When VMoN2 in P-6m2 is calculated with GGA-PBE, the density of states within about 0.2 eV of the Fermi level is 0.528 states/eV per atom.
When a neutral vacant N site (site 1 of 3) in rhombohedral Hf3Ti2N5 in R-3m, No. 166 (supercell size: 40 atoms, reference: pure elements) is calculated with PET-MAD-S 1.6 (machine-learned potential), the formation energy is 3.16 eV.
We ran PBE+D3(BJ) on trigonal Sn3S4Se2 in P3m1, No. 156 and found that its lattice constant a is 3.720 Å, its lattice constant c is 17.58 Å, its density is 5.061 g/cm³, its mean distance to the nearest neighbour is 2.619 Å and its mean distance from Se to its 3 nearest neighbours is 2.690 Å.
We ran GGA-PBEsol on a slab model of the (111) surface of Au (t ≈ 7 Å, outermost Au atoms replaced with Pd) and found that its work function is 5.38 eV.
When a (100)-oriented surface of Cu2Sb-type MnAlGe in P4/nmm, No. 129 (slab thickness = 5.8 Å) is calculated with GGA-PBE (remark: doubtful: it includes the strain energy of another functional's geometry), the surface energy is 1.40 J/m2.
We ran rev-vdW-DF2 on TaSnSe4 in P2/m and found that its density of states within about 0.2 eV of the Fermi level is 0.444 states/eV per atom.
When a sheet of TiMo2VTe8 in Pm (2 layers) is calculated with DFT-LDA (remark: doubtful), the work function is 5.04 eV.
When orthorhombic TiTaRu2Al2 in Pmm2, No. 25 is calculated with GGA-PBEsol, the formation energy is -0.42 eV/atom.
When rhombohedral TaS2 in R-3m, No. 166 is calculated with DFT-LDA, the density of states within about 0.4 eV of the Fermi level is 0.440 states/eV per atom.
We ran PBE0@PBE on a (11-20)-oriented surface of trigonal CdBeSeTe in P3m1, No. 156 (slab thickness = 8.3 Å) and found that its calculated smallest direct gap is 3.270 eV.
When a (11-20)-oriented surface of rhombohedral AgCuAl2 in R3m, No. 160 (slab thickness = 8.6 Å) is calculated with MACE-MPA-0 (machine-learned potential), the surface energy is 0.95 J/m2.
When a slab model of the (001) surface of CoAl6 (approximately 13 Å thick) is calculated with optB86b-vdW, the work function is 4.16 eV.
We ran PET-MAD-S 1.6 (machine-learned potential) on a (11-20)-oriented surface of hexagonal PdSe in P63/mmc, No. 194 (slab thickness = 7.6 Å) and found that its surface energy is 0.51 J/m2.
When a (100)-oriented surface of orthorhombic SnSiO4 in Pmn21, No. 31 (slab thickness = 9.0 Å) is calculated with RPBE (remark: doubtful: it includes the strain energy of another functional's geometry), the surface energy is 0.86 J/m2.
When the (110) surface of NbRu2Al in P4/mmm (6.6 Å film) is calculated with GGA-PBE, the mean distance to the nearest neighbour is 2.610 Å, the distance between the film's outermost nuclei is 4.583 Å and the shortest distance between two atoms is 2.531 Å.
When a P-on-S substitution (site 2 of 3) in trigonal NbWS3Se in P3m1, No. 156 (sublattice concentration 1/12) is calculated with PBE+D3(BJ) (remark: doubtful), the density of states within about 0.4 eV of the Fermi level is 0.475 states/eV per atom.